Task: estimate the DFT-PBEsol result for the band of the antisymmetric C-H stretch of CH3 bonded to C (6 modes per cell) at the reacting site after the step O-H* + Hf(OEt)4 → O-Hf(OEt)3* + EtOH on SiO<sub>2</sub>(101) (α-cristobalite, 4.9 single silanols/nm²) (cell area 1.6 nm²) (remark: the product may have lower forms).
Answer: mean length of the stretching bonds 1.103 Å

Task: estimate the rev-vdW-DF2 result for the band of the O-H stretch of hydrogen-bonded OH bonded to two Al (the higher in wavenumber of 2 such; one mode per cell) at the reacting site after the step O-H* + SiPh(OMe)3 → O-SiPh(OMe)2* + MeOH on hydroxyl-covered (0001) face of alpha-Al<sub>2</sub>O<sub>3</sub> with 15.3 bridged OH groups/nm² (cell area 1.4 nm²) (remark: the product may have lower forms).
Answer: mean length of the stretching bonds 0.973 Å

Q: What does r²SCAN+rVV10 give for the band of the antisymmetric Si-C stretch of CH3 bonded to Si (mixed with the rock of CH3 bonded to Si; 2 modes per cell) at the reacting site before the step SiMe3* → SiMe2* + Me* (earlier: SiMe3(NMe2) dissociates at its bond to NMe2) on clean (111) surface of iridium (cell area 1.0 nm²)?
A: The mean length of the stretching bonds is 1.888 Å, the Cartesian force constant between the bond's two atoms (along the bond) is 13.1 eV/Å² and the share of the named motion in the band is 60 %.

Q: What does DFT-PBEsol give for the band of the Ga-O stretch of OH bonded to Ga (mixed with the bend of OH bonded to two Zn; the lower in wavenumber of 2 such; 2 modes per cell) at the reacting site before the step O-H* + AlMe3 → O-AlMe2* + CH4 on InGaZnO<sub>4</sub> (amorphous, surface OH: 6.9 nm⁻²) (cell area 1.2 nm²) (remark: one small patch, and a learned potential made the glass)?
A: The mean length of the stretching bonds is 1.829 Å.

Task: estimate the rev-vdW-DF2 result for the band of the antisymmetric Hf-N stretch of N bonded to two C and Hf (mixed with the rock of CH3 bonded to C; skeletal bend at N bonded to two C and Hf; one mode per cell) at the reacting site after the step Si-H* + Hf(NEt2)4 → Si-Hf(NEt2)3* + HNEt2 on Si(100)-(2×1):H with one H bonded to each Si of every dimer (cell area 1.2 nm²) (remark: the product may have lower forms).
Answer: mean length of the stretching bonds 2.024 Å

Q: What does r²SCAN+rVV10 give for the band of the O-H stretch of weakly hydrogen-bonded OH bonded to three La (the lower in wavenumber of 2 such; one mode per cell) on hydroxyl-covered (0001) facet of hexagonal-phase La<sub>2</sub>O<sub>3</sub> (10.0 OH/nm²) (cell area 1.2 nm²) (remark: one of several forms of this termination)?
A: The mean length of the stretching bonds is 0.966 Å, the Cartesian force constant between the bond's two atoms (along the bond) is 47.6 eV/Å² and the hydrogen-bond length from H to O is 2.23 Å.

Task: estimate the rev-vdW-DF2 result for the band of the Hf-N stretch of N bonded to two C and Hf (mixed with the rock of CH3 bonded to N; symmetric N-C stretch of CH3 bonded to N; 2 modes per cell) at the reacting site after the step O-H* + Hf(NMe2)4 → O-Hf(NMe2)3* + HNMe2 on germanium (100)-(2×1) surface with one OH group and one hydrogen atom per dimer and the groups lined up on one side of the row (cell area 1.3 nm²) (remark: the product may have lower forms).
Answer: mean length of the stretching bonds 2.058 Å

Task: estimate the DFT-PBEsol result for the band of the Hf-N stretch of N bonded to two C and Hf (mixed with the rock of CH3 bonded to N; 2 modes per cell) at the reacting site after the step N-H* + Hf(NMe2)4 → N-Hf(NMe2)3* + HNMe2 on β-Si<sub>3</sub>N<sub>4</sub>(10-10) with surface densities of 4.5 nm⁻² for NH<sub>2</sub> and 4.5 nm⁻² for NH (cell area 1.3 nm²) (remark: the product may have lower forms).
Answer: mean length of the stretching bonds 2.055 Å

Task: estimate the rev-vdW-DF2 result for the band of the symmetric C-H stretch of CH3 bonded to C (one mode per cell) at the reacting site after the step AlMe2(OiPr) → AlMe(OiPr)* + Me* on bare Ru(0001) (1.0 nm² cell) (remark: the product may have lower forms).
Answer: mean length of the stretching bonds 1.102 Å

Task: estimate the rev-vdW-DF2 result for the band of the Zr-O stretch of O bonded to Mo and Zr (one mode per cell) at the reacting site after the step O-H* + MoO2Cl2 → O-MoO2Cl* + HCl on hydroxylated monoclinic ZrO2(001), with 7.5 bridging OH per nm² (1.1 nm² cell) (remark: the product may have lower forms).
Answer: mean length of the stretching bonds 2.328 Å

Task: estimate the rev-vdW-DF2 result for the band of the C-O stretch of CO bonded to Mo (the 2nd highest in wavenumber of 3 such; one mode per cell) at the reacting site after the step Mo(CO)6 → Mo(CO)5* + CO* on clean (110) surface of tungsten (cell area 1.1 nm²) (remark: the product may have lower forms).
Answer: mean length of the stretching bonds 1.151 Å

Q: What does rev-vdW-DF2 give for the band of the C-C stretch of CH bonded to two C and Ru (the lower in wavenumber of 2 such; one mode per cell) at the reacting site after the step RuCp2 → Ru(C5H5)* + C5H5* on clean (110) surface of molybdenum (cell area 1.1 nm²) (remark: the product may have lower forms)?
A: The mean length of the stretching bonds is 1.429 Å.

Q: What does r²SCAN+rVV10 give for the band of the symmetric Si-C stretch of CH3 bonded to Si (one mode per cell) at the reacting site after the step SiMe2(NMe2)2 → SiMe2(NMe2)* + NMe2* on adsorbate-free monoclinic HfO<sub>2</sub>(-111) (cell area 1.3 nm²) (remark: the product may have lower forms)?
A: The mean length of the stretching bonds is 1.850 Å, the Cartesian force constant between the bond's two atoms (along the bond) is 15.7 eV/Å² and the share of the named motion in the band is 61 %.

Task: estimate the r²SCAN+rVV10 result for the band of the Mo-O stretch of O bonded to Cu and Mo (one mode per cell) at the reacting site after the step MoO2Cl2 → MoO2Cl* + Cl* on clean (100) surface of copper (cell area 1.0 nm²) (remark: the product may have lower forms).
Answer: mean length of the stretching bonds 1.739 Å and Cartesian force constant between the bond's two atoms (along the bond) 34.7 eV/Å²

Task: estimate the rev-vdW-DF2 result for the band of the symmetric C-H stretch of CH3 bonded to N (2 modes per cell) at the reacting site after the step SiMe3(NMe2) → SiMe3* + NMe2* on clean (111) surface of silver (cell area 1.2 nm²) (remark: the product may have lower forms).
Answer: mean length of the stretching bonds 1.110 Å